DFT (r2SCAN) gives ZrMoNi2Ge4 (space group P4mm) a net magnetic moment of 0.1 μB per atom.
r2SCAN+SOC gives tetragonal TaV2 (space group I4/mmm) (lattice fixed to that of ZrV2) a density of states within about 0.2 eV of the Fermi level of 1.628 states/eV per atom and a mean Fermi velocity of 3.085 10⁵ m/s.